{"formula": "Ca₂S₄Sn", "sg": "No. 122", "xc": "r²SCAN+rVV10", "theoretical electronic band gap [eV]": 2.4, "experimental value": "Ca2S4Sn (orthorhombic): band gap = 2.32 eV"}
{"formula": "CCs₄I₃N", "sg": "No. 8", "xc": "r²SCAN", "theoretical electronic band gap [eV]": 4.2}
{"formula": "NaAcAlNbO6", "sg": "R3", "xc": "HSE", "theoretical electronic band gap [eV]": 4.5}
{"formula": "rock-salt zinc(II) oxide", "sg": "No. 225", "xc": "HSE", "theoretical electronic band gap [eV]": 2.7, "experimental value": "ZnO (adamantine, P63mc): band gap = 3.3 eV (300 K)"}
{"formula": "ordered In₀.₃₇₅Al₀.₆₂₅As", "sg": "No. 81", "xc": "HSE06 with spin-orbit coupling", "theoretical electronic band gap [eV]": 1.8}
{"formula": "ordered BaZr₀.₇₅Ti₀.₂₅B₂O₆", "sg": "No. 167", "xc": "r²SCAN+rVV10", "theoretical electronic band gap [eV]": 3.4}
{"formula": "MoP₂Tc", "sg": "No. 187", "xc": "r²SCAN", "theoretical electronic band gap [eV]": 0.0}
{"formula": "Ag₂CsF₁₂Fe₃", "sg": "No. 1", "xc": "HSE", "theoretical electronic band gap [eV]": 3.0}
{"formula": "BaKr2F6", "sg": "C2/m", "xc": "HSE", "theoretical electronic band gap [eV]": 3.8}
{"formula": "STi₃", "sg": "No. 63", "xc": "r²SCAN", "theoretical electronic band gap [eV]": 0.0, "experimental value": "STi3 (phase not stated): band gap = 0 eV (metallic, no gap)"}
{"formula": "O₆Si₂Zr", "sg": "No. 15", "xc": "r²SCAN", "theoretical electronic band gap [eV]": 5.6}
{"formula": "Co₃Ge", "sg": "No. 63", "xc": "r²SCAN", "theoretical electronic band gap [eV]": 0.0}